We ran r²SCAN on boron substituting for silicon adjacent to the lithium interstitial in alpha-quartz silica [P3_221] (in its lowest form at each charge) (remark: the supercell may bias an open shell's anisotropy; not checked against measurements) and found that its formation energy shift per percent of tensile biaxial (001) strain, q = +1, at EF = EV is -15 meV/%, its strain derivative of the defect formation energy for uniaxial stress along [100] (tensile strain positive), charge state +1, EF at the VBM, minimum over defect orientations is -42 meV/% and its max. dE_f/dε over orientations (uniaxial stress ∥ [100], tensile ε > 0, q = +1, EF = E_VBM) is 22 meV/%.